First-principles data

At the BEEF-vdW level, rhombohedral WSTe [R3m] (+2% isotropic strain within the (0001) plane) shows a min. optical phonon freq. at Γ (imag. as negative) of 12.62 1/cm. At the PET-MAD-S 1.6 (machine-learned potential) level, Ca2ZnSi [Amm2] shows a formation energy from the elements of -0.4 eV/atom. At the PBEsol level, orthorhombic Sc3Hf2AlRh6 [Immm] (-3.6% biaxial strain parallel to (010), zero out-of-plane strain) shows an electronic DOS in a window of about ±0.4 eV centered on the Fermi energy of 0.587 states/eV per atom, an E_strain of 50.30 meV atom⁻¹ and an average in-plane stress (tensile positive) of -14.95 GPa. According to MACE-MPA-0 (machine-learned potential), Lu3ScB8 [P6/mmm] (+1% biaxial strain in the (11-20) plane) has a volume per atom of 11 Å³/atom. According to MACE-MPA-0 (machine-learned potential), cubic Cu6SiO8 [F-43m] has a formation energy from the elements of -0.7 eV/atom. According to HISS, tetragonal BaCuPF [P4/nmm] has a calculated energy band gap of 0.0 eV. At the r2SCAN level, orthorhombic TaW2MoP4 [Amm2] shows a ρ(300 K) of 23 micro-ohm cm. According to PET-MAD-S 1.6 (machine-learned potential), tetragonal Ca3PN3 [P4/mmm] has a volume per atom of 15 Å³/atom.